We ran GGA-PBEsol on FeSi-type ruthenium monosilicide (No. 198) (+1.5% uniaxial strain parallel to [001]) and found that its energy relative to the unstrained cell is 1.688 meV/atom and its uniaxial stress, positive in tension is 2.841 GPa.